DFT results

When Sr3Sb2P (space group #189) (+1.2% [1-100]/[11-20] shear strain) is calculated with GAM (remark: doubtful: the gap is so narrow that the bands may be crossed or inverted), the theoretical band gap is 0.02 eV. In experiments on unstrained MoN (hexagonal, ordered, P63mc), the band gap is 0 eV (a metal, no gap). We ran PBEsol on MoN (space group I4/mmm) (on the lattice of CrN) and found that its theoretical band gap is 0.00 eV. We ran HISS on C8H7NTe2 (space group P21) and found that its theoretical band gap is 1.28 eV. When TaNi6Cd (space group #123) (ε_biax = -3% in the (001) plane) is calculated with LAK, the theoretical band gap is 0.00 eV. We ran PBEsol on CoAu3In3Sn (space group #25) (ferromagnetic) and found that its theoretical band gap is 0.00 eV. We ran r2SCAN+rVV10 on Ga7N2As3Sb2 (space group #160) (at 2 GPa) and found that its theoretical band gap is 0.00 eV. When Sn2NiF6 (space group P-3) (spins ferromagnetic) is calculated with B3LYP, the theoretical band gap is 4.53 eV. In the lab, PbS (NaCl type, Fm-3m) shows a band gap of 0.42 eV (300 K, direct). We ran HSE06 on lead sulfide (space group #38) and found that its theoretical band gap is 0.36 eV. Measurements on CdS (P63mc) find a band gap of 2.4 eV (295 K). We ran HSE06@PBE on wurtzite cadmium sulfide (space group #186) and found that its theoretical band gap is 2.13 eV. When WTiMo2S8 (space group #44) (+2.4% [001] uniaxial strain) is calculated with GFN1-xTB (tight binding), the theoretical band gap is 0.00 eV. When Nb2Br7Cl (space group #8) is calculated with HSE06, the theoretical band gap is 1.79 eV. We ran DD-r2SCANH on BeZn3Se4 (space group #215) (-3% [001] uniaxial strain) and found that its theoretical band gap is 3.32 eV. When CsAg2AuS2 (space group C2/c) is calculated with LDA, the theoretical band gap is 1.96 eV. We ran HSE06 on Al2B4As3PSb2 (space group Cm) (-1.5% uniaxial strain along [010]) and found that its theoretical band gap is 0.91 eV. We ran LAK on V2WO8 (space group #35) (ε_biax = -1% in the (001) plane) and found that its theoretical band gap is 1.47 eV. Experimentally, Ta2AlC (211 MAX phase, P63/mmc) at ambient pressure has a band gap of 0 eV (a metal, no gap). When 211 MAX phase Ta2AlC (at 10 GPa) is calculated with PBEsol, the theoretical band gap is 0.00 eV.